DFT results

According to hybrid DFT (HSE06), oxygen vacancy near the Si2N2O/Si(001) interface (z = 1.8 Å into a-Si2N2O (z = 0 at interface 2), bonding neighbors: 2 Si) (remark: one site in one model; the defect moves or rebonds away from this site; its rebonding leaves an atom further out short of a bond; this method missed its lab check) has a (+1/0) charge transition level above the Si VBM of 0.65 eV and a CTL (+1/0) depth below the Si CBM of 0.48 eV.
According to r2SCAN+rVV10, the Mo/o-HfO2/Mo stack in short circuit ((001)-oriented Pca2_1 film, (110)-oriented metal) (abrupt single-domain model, 8 cation planes across the film, bcc Mo lattice-matched to the film by strain, cubic fluorite as the polarization reference) (remark: this method missed its lab check; includes any change in the interface's bonding) has a change in electron barrier height on polarisation reversal (pointing away from the electrode minus towards it) of -0.44 eV and an effective screening length of the electrodes of -0.033 Å.